DFT results

[r2SCAN meta-GGA] V5Pd [Cmmm], uniaxial strain ε = -1.5% along [001]: lowest zone-center optical phonon frequency (negative if imaginary) = 141.1 cm^-1
[GGA-PBEsol] Zn4InGaO7 [P63/mmc], biaxially strained by -1.2% in the (0001) plane: lowest zone-center optical phonon frequency (negative if imaginary) = 24.42 cm^-1